DFT results

| Crystal | Case | Theory | Remark | Result |
|---|---|---|---|---|
| hydrogenated amorphous silicon carbonitride (SiCN:H) with 39% H (modelled as Si36N22C28H54) | reaction Si-C + CH3OH → Si-OCH3 + H-C of one molecule with one Si-C bond, at one 1.89 Å bond picked for a low product, with the attacked Si bonded to 1 H, 1 N and 2 C, and the leaving C to 1 H and 3 Si at angles of 90°, 110° and 146° to the bond, at the transition state | r2SCAN+rVV10 | the glass is a bond-switching model | Bader effective charge of the Si being attacked 2.83 e; QTAIM charge of the leaving C atom -1.91 e; net atomic charge of the molecule's O from Bader analysis -1.28 e; AIM charge on the hydrogen atom being transferred 0.42 e |
| porous organosilicate glass (SiCOH) with two methyl groups to three Si (modelled as Si27C18O45H54) | reaction Si-O + HCl → Si-Cl + H-O of one molecule with one Si-O bond, at one 1.63 Å bond picked for a low product, with the attacked Si bonded to 3 O and 1 C, and the leaving O to 2 Si at an angle of 151° to the bond, with the molecule beside it, before it reacts | r2SCAN+rVV10 | the glass is a bond-switching model | Bader effective charge of the Si being attacked 3.15 e; QTAIM charge of the leaving O atom -1.63 e; net atomic charge of the molecule's Cl from Bader analysis -0.40 e; AIM charge on the hydrogen atom being transferred 0.37 e |